Q: What does r²SCAN give for the point defect As_{Se}× (site 1 of 2) in monoclinic As2GaSe3Y6 in C2/m, No. 12 (periodic cell with 36 atoms)?
A: The average outward movement of the atoms coordinating the defect site is -0.054 Å and the maximum host-atom displacement Δr_max is 0.068 Å.

Q: What does r²SCAN give for the point defect V_{La}× (next to 8 La and 4 Mg) in tetragonal La2MgY in P4mm, No. 99 (periodic cell with 32 atoms)?
A: The average outward movement of the atoms coordinating the defect site is -0.003 Å and the maximum host-atom displacement Δr_max is 0.348 Å.

Task: estimate the r²SCAN result for a neutral Mg-on-La antisite (site 5 of 5) in MgLa14Bi in P4/mmm (32-atom cell).
Answer: average outward movement of the atoms coordinating the defect site -0.042 Å

Task: estimate the r²SCAN result for a neutral Sb vacancy (site 2 of 3) in Ga2PSb in P1 (24-atom cell).
Answer: average outward movement of the atoms coordinating the defect site -0.099 Å and maximum host-atom displacement Δr_max 0.652 Å

Q: What does r²SCAN give for a neutral Zr vacancy (11-fold site) in Zr3Ti4As4 in Immm (33-atom cell)?
A: The average outward movement of the atoms coordinating the defect site is 0.006 Å and the maximum host-atom displacement Δr_max is 0.289 Å.

Task: estimate the GGA-PBEsol result for a neutral Al-on-Mn antisite in MnGa4Al in I4/mcm (24-atom cell).
Answer: average outward movement of the atoms coordinating the defect site 0.139 Å and maximum host-atom displacement Δr_max 0.160 Å

Task: estimate the r²SCAN result for a neutral Zn vacancy in RhCoZnAl in F-43m (32-atom cell).
Answer: average outward movement of the atoms coordinating the defect site -0.038 Å and maximum host-atom displacement Δr_max 0.063 Å

Q: What does r²SCAN give for the point defect V_{Nb}× (site 3 of 3) in trigonal C3Nb3TaW2 in P3m1, No. 156 (periodic cell with 36 atoms)?
A: The average outward movement of the atoms coordinating the defect site is -0.004 Å and the maximum host-atom displacement Δr_max is 0.096 Å.

Q: What does r²SCAN give for the point defect V_{Ti}× in tetragonal HfSbTi in P4/nmm, No. 129 (periodic cell with 24 atoms)?
A: The average outward movement of the atoms coordinating the defect site is -0.073 Å and the maximum host-atom displacement Δr_max is 0.087 Å.

Task: estimate the r²SCAN result for the point defect V_{As}× in rhombohedral AsNTi2 in R3m, No. 160 (periodic cell with 28 atoms).
Answer: average outward movement of the atoms coordinating the defect site 0.021 Å and maximum host-atom displacement Δr_max 0.108 Å

Q: What does r²SCAN give for the point defect V_{Sr}× in tetragonal AgCuGe2Sr in I-4m2, No. 119 (periodic cell with 25 atoms)?
A: The average outward movement of the atoms coordinating the defect site is -0.016 Å and the maximum host-atom displacement Δr_max is 0.053 Å.

Q: What does r²SCAN give for the point defect V_{In}× (next to 3 As and 1 P) in orthorhombic ordered InP0.5As0.5 in Pca21, No. 29 (periodic cell with 32 atoms)?
A: The average outward movement of the atoms coordinating the defect site is -0.369 Å and the maximum host-atom displacement Δr_max is 0.822 Å.

Q: What does r²SCAN give for the point defect V_{Al}× in tetragonal AlN4ScY2 in I-4, No. 82 (periodic cell with 40 atoms)?
A: The average outward movement of the atoms coordinating the defect site is 0.500 Å and the maximum host-atom displacement Δr_max is 0.541 Å.

Task: estimate the r²SCAN result for the point defect V_{Si}× (8-fold site) in tetragonal AuCa2Si3Zn4 in P-4m2, No. 115 (periodic cell with 30 atoms).
Answer: average outward movement of the atoms coordinating the defect site -0.017 Å and maximum host-atom displacement Δr_max 0.084 Å

Q: What does r²SCAN give for the point defect Au_{Cu}× (site 1 of 7) in orthorhombic AuCu14Rh in Amm2, No. 38 (periodic cell with 48 atoms)?
A: The average outward movement of the atoms coordinating the defect site is 0.064 Å and the maximum host-atom displacement Δr_max is 0.074 Å.

Q: What does r²SCAN give for a neutral Te-on-Cr antisite in SnCr2Te4 in I41/amd (28-atom cell)?
A: The average outward movement of the atoms coordinating the defect site is 0.239 Å and the maximum host-atom displacement Δr_max is 0.838 Å.

Task: estimate the r²SCAN result for the point defect V_{O}× in monoclinic ORbTl in C2/m, No. 12 (periodic cell with 36 atoms).
Answer: average outward movement of the atoms coordinating the defect site -0.091 Å and maximum host-atom displacement Δr_max 0.198 Å

Task: estimate the HSE result for a neutral Na vacancy (site 1 of 2) in Na2PbMnCl6 in R3 (30-atom cell).
Answer: average outward movement of the atoms coordinating the defect site 0.063 Å and maximum host-atom displacement Δr_max 0.374 Å

Q: What does r²SCAN give for the point defect V_{Cu}× in monoclinic CuMg3Sr in P21/m, No. 11 (periodic cell with 60 atoms)?
A: The average outward movement of the atoms coordinating the defect site is 0.038 Å and the maximum host-atom displacement Δr_max is 0.130 Å.

Q: What does r²SCAN give for a neutral Ge vacancy in Y8PtGe3Te4 in R-3m (32-atom cell)?
A: The average outward movement of the atoms coordinating the defect site is 0.059 Å and the maximum host-atom displacement Δr_max is 0.079 Å.

Q: What does r²SCAN give for the point defect V_{Be}× (site 1 of 2) in hexagonal Be2Ru in P63/mmc, No. 194 (periodic cell with 36 atoms)?
A: The average outward movement of the atoms coordinating the defect site is -0.044 Å and the maximum host-atom displacement Δr_max is 0.048 Å.

Task: estimate the r²SCAN result for a neutral Zn vacancy in Cd2Zn2S3Se in Amm2 (32-atom cell).
Answer: average outward movement of the atoms coordinating the defect site -0.032 Å and maximum host-atom displacement Δr_max 0.238 Å

Q: What does r²SCAN give for a neutral Ta vacancy (site 3 of 4) in Ta8Nb5 in P-1 (26-atom cell)?
A: The average outward movement of the atoms coordinating the defect site is -0.024 Å and the maximum host-atom displacement Δr_max is 0.147 Å.

Task: estimate the r²SCAN result for the point defect V_{Cl}× (next to 5 Li) in orthorhombic Cl8CrLi5 in Cmmm, No. 65 (periodic cell with 28 atoms).
Answer: average outward movement of the atoms coordinating the defect site 0.332 Å and maximum host-atom displacement Δr_max 0.346 Å